Computed values

With HSE, we obtain for hexagonal Pt$_2$Si$_3$ [P6$_3$/mmc, No. 194] (+1% (10$\bar{1}$0) biaxial strain) a calculated band gap of 0.0 eV.